Computed values

Formula; Symmetry; Theory; Strain ε of the best symmetry-retaining coincidence lattice with Ge(001) [%]; Minimal coincident interface area (MCIA) with Ge(001) at 2% tolerance [Å²]; ε_misfit for the best simple lattice match to Ge(001) without symmetry breaking [%]; ε_misfit on Ge(001) (best simple lattice match) [%]
Ag2GaInTe4; I-4; r2SCAN; 11.9; 80; 11.89; 11.9
AgCuGa2Se4; I-4; r2SCAN; 1.9; 32; 1.94; 1.9
Cu2GaBSe4; I-4; r2SCAN; 4.4; 145; 4.4; 4.4
B3Ca4N6Na; Im-3m; r2SCAN; 11.1; 209; 11.1; 11.1